Calculated properties

SrAl2Ge2O8 (P-3, no. 147)
functional: SevenNet-l3i5 (machine-learned potential)
ΔH_f: -2.47 eV/atom

KYGeS4 (P21), neutral K vacancy, 28-atom cell
functional: DFT (r2SCAN)
average outward displacement of the defect's nearest neighbors: 0.026 Å
maximum change in position of a host atom: 0.131 Å

post-perovskite magnesium metagermanate (Cmcm, no. 63), Cu_Ge center, 1 in 6
functional: PBEsol+U+SOC
net spin magnetisation per cell: 0.999 μB
largest atomic spin magnetic moment: 0.572 μB
maximum magnitude of the site-projected orbital moment: 0.039 μB

silver arsenate (P-1, no. 2), S_O center (2-fold site), 1 in 16
functional: DFT (PBEsol)
unit-cell edge length a: 5.017 Å
lattice constant b: 5.718 Å
c lattice constant: 9.717 Å
mean dopant–nearest-neighbour distance: 2.190 Å
relative change in mean atomic volume: 3.269 %